C54 TiSi2 (Fddd), (100) surface, 3.6 Å film
functional: DFT (PBE)
E_vac − EF: 3.88 eV
measured: TiSi2 (Fddd): work function = 3.95 eV

CoZnOS (P3m1), (11-20)-oriented surface, slab thickness = 6.9 Å
functional: DFT (LDA)
E_vac − EF: 5.13 eV

intermetallic PdAl2 (Fm-3m), (311)-oriented surface, slab thickness = 8.9 Å
functional: DFT (LDA)
E_vac − EF: 4.54 eV

Ge2Sb2Se5, neutral Sb-on-Ge antisite in a sheet, 36-atom cell
functional: rev-vdW-DF2
E_vac − EF: 4.39 eV

molybdenum tetraphosphide (C2/c), (001)-oriented surface, slab thickness = 8.1 Å
functional: DFT (PBEsol)
E_vac − EF: 4.85 eV

wolfram, (110) film, thickness of about 11 Å, with substitution of the outermost W by Mo
functional: DFT (PBEsol)
E_vac − EF: 4.57 eV

L10 iron platinum, (110)-oriented surface, slab thickness = 7.6 Å
functional: DFT (PBEsol)
E_vac − EF: 5.08 eV

intermetallic MnNi4 (I4/mmm), (110)-oriented surface, slab thickness = 3.4 Å
functional: DFT (PBEsol)
remark: doubtful
E_vac − EF: 5.11 eV

D022 TaAl3 (I4/mmm), (100) surface, 3.9 Å film
functional: DFT (PBEsol)
E_vac − EF: 4.32 eV
measured: TaAl3 (phase not stated): work function = 3 eV (1500 K, approximate)

WSSe, Cl substituting for S in a sheet, 1 in 12
functional: PW91
remark: doubtful
E_vac − EF: 4.14 eV

intermetallic IrPt3 (P4/mmm), (110)-oriented surface, slab thickness = 7.9 Å
functional: DFT (PBE)
E_vac − EF: 5.58 eV

Pt2InAs (platinum indium arsenide) (Pmn21), (100)-oriented surface, slab thickness = 3.7 Å
functional: DFT (LDA)
E_vac − EF: 4.60 eV

intermetallic CaAg (Cmcm), (100)-oriented surface, slab thickness = 8.2 Å
functional: DFT (PBE)
E_vac − EF: 2.91 eV

Co3Pd (Imm2), (100) surface, 3.9 Å film
functional: DFT (PBE)
E_vac − EF: 4.19 eV

IrRu2NiGe2 (iridium ruthenium nickel germanide) (P-4m2), (001)-oriented surface, slab thickness = 18.7 Å
functional: DFT (PBE)
E_vac − EF: 4.56 eV

PtPdSi2 (platinum palladium silicide) (Pmc21), (010)-oriented surface, slab thickness = 12.0 Å
functional: DFT (PBEsol)
E_vac − EF: 4.81 eV